Simulation summary

Task: estimate the DFT (LDA) result for SnTaSe2 (P-6m2).
Answer: electronic DOS in a window of about ±0.2 eV centered on the Fermi energy 0.424 states/eV per atom and average Fermi velocity 5.064 10⁵ m/s

Q: What does DFT-r2SCAN give for V4C2SSe (P-6m2)?
A: The electronic DOS in a window of about ±0.2 eV centered on the Fermi energy is 0.629 states/eV per atom.

Q: What does SCAN give for Hf3CO2 (Immm) (+1% biaxial strain in the (001) plane)?
A: The electronic DOS in a window of about ±0.2 eV centered on the Fermi energy is 0.296 states/eV per atom.

Task: estimate the DFT-r2SCAN result for AlTeS (Cmcm) (at 4.5 GPa).
Answer: electronic DOS in a window of about ±0.2 eV centered on the Fermi energy 0.192 states/eV per atom

Q: What does DFT-HSE06 give for AlV2O (P63/mmc)?
A: The electronic DOS in a window of about ±0.2 eV centered on the Fermi energy is 0.426 states/eV per atom.

Task: estimate the HSEsol result for Ga3Fe2Ti3 (P-62m).
Answer: electronic DOS in a window of about ±0.2 eV centered on the Fermi energy 0.543 states/eV per atom

Task: estimate the rev-vdW-DF2 result for In4NP2As (R3m) (at 6 GPa).
Answer: electronic DOS in a window of about ±0.2 eV centered on the Fermi energy 0.079 states/eV per atom

Q: What does DFT-r2SCAN give for ZnSc2Ta3 (P4/mmm)?
A: The electronic DOS in a window of about ±0.2 eV centered on the Fermi energy is 0.891 states/eV per atom.

Q: What does DFT-r2SCAN give for W4V2CN (P-3m1)?
A: The electronic DOS in a window of about ±0.2 eV centered on the Fermi energy is 0.760 states/eV per atom.

Q: What does DFT-HSE06 give for RuBaAs (P4/nmm) (+1% biaxial strain in the (001) plane)?
A: The electronic DOS in a window of about ±0.2 eV centered on the Fermi energy is 0.505 states/eV per atom, the E_strained − E_unstrained is 2.584 meV atom⁻¹ and the average in-plane stress (tensile positive) is 1.383 GPa.

Task: estimate the LAK result for AlLa7 (Fm-3m) (on the lattice of La7In).
Answer: electronic DOS in a window of about ±0.2 eV centered on the Fermi energy 1.366 states/eV per atom

Task: estimate the DFT-r2SCAN result for Ni4Ir (I4/m).
Answer: electronic DOS in a window of about ±0.2 eV centered on the Fermi energy 1.159 states/eV per atom, electron spin polarization in an energy window around EF -62.74 % and maximum spin magnetic moment on a single atom 0.805 μB

Task: estimate the MGGAC result for Mo4Ta (R-3m).
Answer: electronic DOS in a window of about ±0.2 eV centered on the Fermi energy 0.469 states/eV per atom

Q: What does revTPSS give for Fe3WSi2 (P4/mmm) (+0.75% uniaxial strain along [100])?
A: The electronic DOS in a window of about ±0.2 eV centered on the Fermi energy is 0.461 states/eV per atom.

Q: What does DFT-r2SCAN give for In2ZrY2 (Immm)?
A: The electronic DOS in a window of about ±0.2 eV centered on the Fermi energy is 1.035 states/eV per atom, the direction-averaged ωp is 2.880 eV and the product of resistivity and electron mean free path, averaged over directions is 19.55 10⁻¹⁶ Ω m².

Task: estimate the SG4 result for Ga2SrGe2 (P-3m1).
Answer: electronic DOS in a window of about ±0.2 eV centered on the Fermi energy 0.206 states/eV per atom

Q: What does DFT-HSE06 give for BaLaAl2O6 (Fm-3m)?
A: The electronic DOS in a window of about ±0.2 eV centered on the Fermi energy is 0.691 states/eV per atom.

Q: What does DFT-PBEsol give for Ir2Na (Fd-3m) (on the lattice of NaPt2)?
A: The electronic DOS in a window of about ±0.2 eV centered on the Fermi energy is 1.881 states/eV per atom, the direction-averaged ωp is 3.750 eV and the product of resistivity and electron mean free path, averaged over directions is 11.55 10⁻¹⁶ Ω m².

Task: estimate the DFT-PBEsol result for SnCdS2 (P4/mmm).
Answer: electronic DOS in a window of about ±0.2 eV centered on the Fermi energy 0.192 states/eV per atom and average Fermi velocity 6.625 10⁵ m/s

Q: What does SCAN give for Cu2Nb (Immm) (on the lattice of NbPd2)?
A: The electronic DOS in a window of about ±0.2 eV centered on the Fermi energy is 0.642 states/eV per atom and the average Fermi velocity is 3.690 10⁵ m/s.

Q: What does WC give for Ga2NiZr6 (P-62m)?
A: The electronic DOS in a window of about ±0.2 eV centered on the Fermi energy is 1.112 states/eV per atom.

Task: estimate the HSEsol result for B2 RuV.
Answer: electronic DOS in a window of about ±0.2 eV centered on the Fermi energy 1.129 states/eV per atom and average Fermi velocity 4.174 10⁵ m/s

Q: What does DFT-HSE06 give for γ-AlTi (-3% uniaxial strain along [001])?
A: The electronic DOS in a window of about ±0.2 eV centered on the Fermi energy is 0.574 states/eV per atom, the average Fermi velocity is 5.364 10⁵ m/s, the E_strained − E_unstrained is 7.208 meV atom⁻¹ and the axial stress under uniaxial loading (tensile positive) is -3.900 GPa.

Q: What does vdW-DF2 give for NbHfCS (P-6m2)?
A: The electronic DOS in a window of about ±0.2 eV centered on the Fermi energy is 0.386 states/eV per atom.

Q: What does DFT-HSE06 give for Sn4Cu2In (R-3m) (+2% biaxial strain in the (11-20) plane)?
A: The electronic DOS in a window of about ±0.2 eV centered on the Fermi energy is 0.339 states/eV per atom, the E_strained − E_unstrained is 2.740 meV atom⁻¹ and the average in-plane stress (tensile positive) is 1.021 GPa.

Q: What does OFR2 give for PtTa7 (I4/mmm) (-1.5% uniaxial strain along [100])?
A: The electronic DOS in a window of about ±0.2 eV centered on the Fermi energy is 0.705 states/eV per atom.

Q: What does OFR2 give for A15 V3Au (Pm-3n)?
A: The electronic DOS in a window of about ±0.2 eV centered on the Fermi energy is 1.692 states/eV per atom.

Task: estimate the optB86b-vdW result for Al2Ni2Ba (C2/m).
Answer: electronic DOS in a window of about ±0.2 eV centered on the Fermi energy 0.633 states/eV per atom

Q: What does AM05 give for PtCu2Ir2 (C2/m)?
A: The electronic DOS in a window of about ±0.2 eV centered on the Fermi energy is 0.733 states/eV per atom.

Task: estimate the AM05 result for YAsTe (P4/nmm) (at 4.5 GPa).
Answer: electronic DOS in a window of about ±0.2 eV centered on the Fermi energy 0.332 states/eV per atom

Task: estimate the HSE03 result for ZnMo2 (P-3m1).
Answer: electronic DOS in a window of about ±0.2 eV centered on the Fermi energy 0.274 states/eV per atom and average Fermi velocity 6.359 10⁵ m/s

Task: estimate the DFT-HSE06 result for ordered Ta0.5Nb0.5Mo (Pm).
Answer: electronic DOS in a window of about ±0.2 eV centered on the Fermi energy 0.599 states/eV per atom and average Fermi velocity 6.198 10⁵ m/s